Calculated properties

Within r2SCAN meta-GGA, the Li-Ca pair (LiAl–CaAl) in aluminum nitride (AlN) (most favourable atomic arrangement for each defect charge) (remark: not checked against measurements) is found to have a relaxation volume (charge 0) of 13.8 Å³, a slope of the formation energy with tensile biaxial strain in the (001) plane (charge 0) of -245 meV/%, a slope of the formation energy with tensile strain under uniaxial stress along [100] (charge 0, minimum over orientations) of -159 meV/% and a slope of the formation energy with tensile strain under uniaxial stress along [100] (charge 0, maximum over orientations) of 34 meV/%.
The S-B pair (SC–BSi) in 4H-SiC (most favourable atomic arrangement for each defect charge) was studied in HSE06 hybrid DFT (remark: not checked against measurements), where its relaxation volume (charge +1, Fermi level at the valence band top) equals 2.2 Å³, its relaxation volume (charge +1, Fermi level at the conduction band bottom) equals 2.6 Å³, its slope of the formation energy with tensile biaxial strain in the (001) plane (charge +1, Fermi level at the valence band top) equals -102 meV/%, its slope of the formation energy with tensile strain under uniaxial stress along [100] (charge +1, Fermi level at the valence band top, minimum over orientations) equals -50 meV/% and its slope of the formation energy with tensile strain under uniaxial stress along [100] (charge +1, Fermi level at the valence band top, maximum over orientations) equals -20 meV/%.
Within r2SCAN meta-GGA, helium trapped by the titanium vacancy in Ti-Al compound TiAl3 [I4/mmm, no. 139] (He in 12-fold Al coordination) (remark: rough, from a coarse k-mesh) is found to have a relaxation volume of 0.9 Å³.
Within HSE06 hybrid DFT, N at an interstitial site (N_i) in wurtzite BeO [P63mc, no. 186] (in the lowest-energy configuration along its migration path) (remark: not checked against measurements) is found to have a relaxation volume (charge -1, Fermi level at the valence band top) of 14.8 Å³ and a relaxation volume (charge -1, Fermi level at the conduction band bottom) of 6.8 Å³.
Sn at an interstitial site (Sn_i) in magnesium oxide (MgO) (in the lowest-energy configuration along its migration path) was studied in DFT (PBEsol) (remark: not checked against measurements), where its relaxation volume (charge +4, Fermi level at the valence band top) equals 38.9 Å³ and its relaxation volume (charge +4, Fermi level at the conduction band bottom) equals 78.0 Å³.
The Cl-C pair (ClO–CO) in monoclinic ZrO2 [P21/c, no. 14] (most favourable atomic arrangement for each defect charge) was studied in HSE06 hybrid DFT (remark: not checked against measurements), where its relaxation volume (charge -2, Fermi level at the valence band top) equals 11.3 Å³ and its relaxation volume (charge -2, Fermi level at the conduction band bottom) equals 12.5 Å³.
Nb on Hf's site next to Si on Hf's site in monoclinic HfO2 [P21/c] (in its lowest form at each charge) was studied in DD-r2SCAN (remark: not checked against measurements), where its relaxation volume (charge +1, Fermi level at the valence band top) equals -5.1 Å³, its relaxation volume (charge +1, Fermi level at the conduction band bottom) equals -3.9 Å³, its slope of the formation energy with tensile biaxial strain in the (001) plane (charge +1, Fermi level at the valence band top) equals 173 meV/% and its slope of the formation energy with tensile strain under uniaxial stress along [100] (charge +1, Fermi level at the valence band top) equals 32 meV/%.
Within r2SCAN meta-GGA, Au at an interstitial site (Au_i) in gallium phosphide (GaP) (in the lowest-energy configuration along its migration path) (remark: a rival form or path lies close; not checked against measurements) is found to have a relaxation volume (charge -1, Fermi level at the valence band top) of 23.3 Å³ and a relaxation volume (charge -1, Fermi level at the conduction band bottom) of 26.4 Å³.
P on In's site next to Sn on In's site in zinc-blende InP [F-43m] (in its lowest form at each charge) was studied in r2SCAN meta-GGA (remark: the pair may not be bound), where its relaxation volume (charge +3, Fermi level at the valence band top) equals -7.7 Å³, its relaxation volume (charge +3, Fermi level at the conduction band bottom) equals 33.4 Å³, its slope of the formation energy with tensile biaxial strain in the (001) plane (charge +3, Fermi level at the valence band top, minimum over orientations) equals 26 meV/%, its slope of the formation energy with tensile biaxial strain in the (001) plane (charge +3, Fermi level at the valence band top, maximum over orientations) equals 36 meV/%, its slope of the formation energy with tensile strain under uniaxial stress along [110] (charge +3, Fermi level at the valence band top, minimum over orientations) equals 13 meV/% and its slope of the formation energy with tensile strain under uniaxial stress along [110] (charge +3, Fermi level at the valence band top, maximum over orientations) equals 19 meV/%.
N trapped at a vacancy of Ti in TiC [Fm-3m] (N next to 5 Ti, host C displaced off the lattice sites) was studied in r2SCAN meta-GGA (remark: rough, from a coarse k-mesh), where its relaxation volume equals -2.3 Å³.
The vacancy-Ti pair (VO–TiHf) in zircon-type HfSiO4 (most favourable atomic arrangement for each defect charge) was studied in DD-r2SCAN (remark: not checked against measurements), where its relaxation volume (charge 0) equals -9.8 Å³, its slope of the formation energy with tensile biaxial strain in the (001) plane (charge 0) equals 189 meV/%, its slope of the formation energy with tensile strain under uniaxial stress along [100] (charge 0, minimum over orientations) equals 78 meV/% and its slope of the formation energy with tensile strain under uniaxial stress along [100] (charge 0, maximum over orientations) equals 101 meV/%.
Within DD-r2SCAN, substitutional Pt on the Ga site (PtGa) in CuAu-I ordered In0.5Ga0.5As (ordered alloy, lowest-energy configuration for each charge state) (remark: not checked against measurements) is found to have a relaxation volume (charge 0) of -2.6 Å³, a slope of the formation energy with tensile biaxial strain in the (001) plane (charge 0) of -85 meV/%, a slope of the formation energy with tensile strain under uniaxial stress along [100] of the tetragonal cell (charge 0, minimum over orientations) of -76 meV/% and a slope of the formation energy with tensile strain under uniaxial stress along [100] of the tetragonal cell (charge 0, maximum over orientations) of -8 meV/%.
The Sn-O pair (SnGa–OAs) in gallium arsenide (GaAs) (most favourable atomic arrangement for each defect charge) was studied in HSE06 hybrid DFT, where its relaxation volume (charge 0) equals -11.5 Å³, its slope of the formation energy with tensile biaxial strain in the (001) plane (charge 0) equals 60 meV/%, its slope of the formation energy with tensile strain under uniaxial stress along [110] (charge 0, minimum over orientations) equals -23 meV/% and its slope of the formation energy with tensile strain under uniaxial stress along [110] (charge 0, maximum over orientations) equals 81 meV/%.
Within r2SCAN meta-GGA, the Ti-Mg pair (TiHf–MgHf) in ordered Hf0.5Zr0.5O2 [Pc, no. 7] (ordered alloy, lowest-energy configuration for each charge state) (remark: the pair may not be bound; not checked against measurements) is found to have a relaxation volume (charge -3, Fermi level at the valence band top) of 2.9 Å³ and a relaxation volume (charge -3, Fermi level at the conduction band bottom) of -3.3 Å³.
One bromine atom captured by a single vacancy in Co [Fm-3m, no. 225] (ferromagnetic phase, 12 Co in the first coordination shell of Br) was studied in RPBE (remark: rough, from a coarse k-mesh), where its relaxation volume equals 8.4 Å³.
P on Te's site next to a vacancy of Zn in ZnTe [F-43m] (in its lowest form at each charge) was studied in HSE06 hybrid DFT (remark: not checked against measurements), where its relaxation volume (charge -1, Fermi level at the valence band top) equals -11.4 Å³, its relaxation volume (charge -1, Fermi level at the conduction band bottom) equals -28.9 Å³, its slope of the formation energy with tensile biaxial strain in the (001) plane (charge -1, Fermi level at the valence band top, minimum over orientations) equals -6 meV/%, its slope of the formation energy with tensile biaxial strain in the (001) plane (charge -1, Fermi level at the valence band top, maximum over orientations) equals 107 meV/%, its slope of the formation energy with tensile strain under uniaxial stress along [110] (charge -1, Fermi level at the valence band top, minimum over orientations) equals -12 meV/% and its slope of the formation energy with tensile strain under uniaxial stress along [110] (charge -1, Fermi level at the valence band top, maximum over orientations) equals 71 meV/%.
Within r2SCAN meta-GGA, the vacancy-Y pair (VAl–YAl) in alpha-Al2O3 (most favourable atomic arrangement for each defect charge) (remark: not checked against measurements) is found to have a relaxation volume (charge -1, Fermi level at the valence band top) of 15.9 Å³, a relaxation volume (charge -1, Fermi level at the conduction band bottom) of 8.0 Å³, a slope of the formation energy with tensile biaxial strain in the (001) plane (charge -1, Fermi level at the valence band top) of -361 meV/%, a slope of the formation energy with tensile strain under uniaxial stress along [100] (charge -1, Fermi level at the valence band top, minimum over orientations) of -212 meV/% and a slope of the formation energy with tensile strain under uniaxial stress along [100] (charge -1, Fermi level at the valence band top, maximum over orientations) of -38 meV/%.
Substitutional Ir on the Ta site (IrTa) in B1 TaC was studied in DFT (PBEsol) (remark: not checked against measurements), where its relaxation volume equals -0.9 Å³, its slope of the formation energy with tensile biaxial strain in the (001) plane equals 31 meV/% and its slope of the formation energy with tensile strain under uniaxial stress along [100] equals 13 meV/%.
The vacancy-Be pair (VZn–BeZn) in zinc oxide (ZnO) (in the lowest-energy configuration along its migration path) was studied in r2SCAN meta-GGA (remark: a rival form or path lies close; not checked against measurements), where its relaxation volume (charge -2, Fermi level at the valence band top) equals -12.2 Å³ and its relaxation volume (charge -2, Fermi level at the conduction band bottom) equals -15.5 Å³.
As at an interstitial site (As_i) in sphalerite (ZnS) (in the lowest-energy configuration along its migration path) was studied in HSE06 hybrid DFT (remark: a rival form or path lies close; not checked against measurements), where its relaxation volume (charge -1, Fermi level at the valence band top) equals 31.2 Å³ and its relaxation volume (charge -1, Fermi level at the conduction band bottom) equals 21.1 Å³.
Fe on Si's site in beta-Si3N4 [P63/m] (in its lowest form at each charge) was studied in HSE06 hybrid DFT (remark: not checked against measurements), where its relaxation volume (charge -1, Fermi level at the valence band top) equals 7.8 Å³ and its relaxation volume (charge -1, Fermi level at the conduction band bottom) equals 5.6 Å³.
Nitrogen trapped by the tantalum vacancy in tantalum silicide (TaSi2) [P6222, no. 180] (N in 4-fold Si coordination) was studied in r2SCAN meta-GGA (remark: rough, from a coarse k-mesh), where its relaxation volume equals -0.7 Å³.
Within r2SCAN meta-GGA, Ar at an interstitial site (Ar_i) in Al [Fm-3m, no. 225] (most stable, Ar replaces an Al atom and kicks it out, 15 Al around Ar, host Al displaced off lattice sites) (remark: rough, from a coarse k-mesh) is found to have a relaxation volume of 48.5 Å³.
Within HSE06 hybrid DFT, the Au-Al pair (AuSi–AlSi) in Si (most favourable atomic arrangement for each defect charge) is found to have a relaxation volume (charge +1, Fermi level at the valence band top) of 7.9 Å³, a relaxation volume (charge +1, Fermi level at the conduction band bottom) of 5.0 Å³, a slope of the formation energy with tensile biaxial strain in the (001) plane (charge +1, Fermi level at the valence band top, minimum over orientations) of -97 meV/%, a slope of the formation energy with tensile biaxial strain in the (001) plane (charge +1, Fermi level at the valence band top, maximum over orientations) of -42 meV/%, a slope of the formation energy with tensile strain under uniaxial stress along [110] (charge +1, Fermi level at the valence band top, minimum over orientations) of -101 meV/% and a slope of the formation energy with tensile strain under uniaxial stress along [110] (charge +1, Fermi level at the valence band top, maximum over orientations) of 10 meV/%.